First-principles data

CoMn8 [I4/mmm]
functional: HISS
remark: not the ground state; doubtful
density of states within about 0.2 eV of the Fermi energy: 0.567 states/eV per atom

Mg₂SnPbS₂Se₂ [Cm]
functional: DFT (PBEsol)
remark: doubtful
low-frequency dielectric constant: 49

K2BaCd2O4 [C2/m]
functional: hybrid DFT (HSE06)
frequency of the lowest Γ-point optical mode (negative values denote imaginary frequencies): 69.87 cm-1

NaLa₂TaS₃O₃ [Pc]
functional: DFT-LDA
remark: doubtful: it includes the strain energy of another functional's geometry
ΔH_f: -2.5 eV/atom

YFI₂ [P6₃/mmc], biaxial ε_∥ = +1.5%, (112̄0) plane
functional: vdW-DF
energy relative to the unstrained structure: 1.732 meV/atom
⟨σ_∥⟩ (tension positive): 0.623 GPa

VSb₄ [C2/c]
functional: hybrid DFT (HSE06)
remark: doubtful: it relaxed to a cell whose proportions differ from the given one's by over 8%
volume per atom: 29 Å3/atom

MgCdZnSe₃ [R3m]
functional: DFT (PBEsol)
m_e*: 0.11 mₑ

Ti₄Ni₃PtGe₄ [P4̄3m]
functional: DFT (PBEsol)
volume per atom: 15 Å3/atom

Cu₃Ni₃Sn₂ [Fmmm]
functional: DFT (r2SCAN)
remark: doubtful: the cell and its end members may not have kept one structure
ΔH_mix relative to Ni₃Sn (Pm3̄m) and Cu₃Sn (Pm3̄m): -2.782 meV/atom

LaYSe3 [Fdd2]
functional: r²SCAN+D3(BJ)
calculated E_g: 2.0 eV

YTiPO [P4/nmm], cell parameters taken from YRuPO
functional: DFT-LDA
density of states within about 0.2 eV of the Fermi energy: 0.425 states/eV per atom

Ca₄TaNbP₆ [C2]
functional: hybrid DFT (HSE06)
density of states within about 0.4 eV of the Fermi energy: 0.086 states/eV per atom